Calculated properties

Formula, Symmetry, System, Method, Density of states within about 0.4 eV of the Fermi level [states/eV per atom]
MgY3Ag4, "P4/mmm, tetragonal", "neutral Mg vacancy (VMg), 32-site supercell", DFT-r2SCAN, 0.697